Simulation summary

formula	space group	method	bulk modulus B0 [GPa]
CdZnTeSe	R3m	r2SCAN+rVV10	53
FeSnO3F	Amm2, No. 38	r2SCAN+U	181